Calculated properties

r2SCAN gives Sc4Ru2In5 [P2/m] a density of states at the Fermi level of 0.62 per eV per atom.
r2SCAN predicts that Ca3Pt2In3 [P-62m] has a D(EF) with spin-orbit interaction of 0.61 per eV per atom.
r2SCAN predicts that Y4CuS3 [Cmmm] has a ħω_p of 3.10 eV, an RMS Fermi velocity of 3.46 ×10⁵ m/s, a ρ0 × λ of 20.1 ×10⁻¹⁶ Ω m², a plasma frequency along the direction where it is lowest of 2.87 eV, a maximum plasma frequency of 3.42 eV and a ρλ along the most favorable axis of 17.5 ×10⁻¹⁶ Ω m².
r2SCAN predicts that Zr2Ti5NbCo2 [P4/mbm] has an orbital-resolved DOS at EF for Zr 4d (eV⁻¹ per Zr atom) of 0.98, an orbital-resolved DOS at EF for Ti 3d (eV⁻¹ per Ti atom) of 1.05, an orbital-resolved DOS at EF for Nb 4d (eV⁻¹ per Nb atom) of 1.11 and an orbital-resolved DOS at EF for Co 3d (eV⁻¹ per Co atom) of 0.53.
r2SCAN+rVV10 gives TlSbSe2 [P21/m] an average Tl Bader charge of 0.54 e, an average Sb Bader charge of 0.98 e and an average Se Bader charge of -0.76 e.
r2SCAN predicts that Na2SrPuO4 [P2/m] has a volume of 15.0 Å3/atom.
r2SCAN gives Y5ZrN6 [C2/m] an orbital-resolved DOS at EF for Y 4d (eV⁻¹ per Y atom) of 0.20, an orbital-resolved DOS at EF for Zr 4d (eV⁻¹ per Zr atom) of 0.26 and an orbital-resolved DOS at EF for N 2p (eV⁻¹ per N atom) of 0.044.
r2SCAN+rVV10 gives La8Ir3Te4Se [R-3m] a total spin moment M_spin with spin–orbit coupling (SOC) of 0.89 μB per formula unit.
r2SCAN+rVV10 gives Hg3TiO2F6 [R-3m] a CBM effective mass of 0.38 m₀.
r2SCAN gives CaFeIrSi2 [I-4m2] a magnitude of the spin contribution to the iron magnetic moment in the presence of SOC of 2.13 μB.
r2SCAN+rVV10 gives Ba2CuAu3Bi4 [P-4m2] a shortest Au–Bi distance of 2.77 Å, a shortest Cu–Bi distance of 2.83 Å and a shortest Ba–Cu distance of 3.67 Å.
r2SCAN+rVV10 gives LiAgCeCl6 [P-31c] a distance to the convex hull of 9 meV/atom, a crystal binding energy relative to isolated atoms of 3.78 eV/atom and a ρ of 3.54 g/cm³.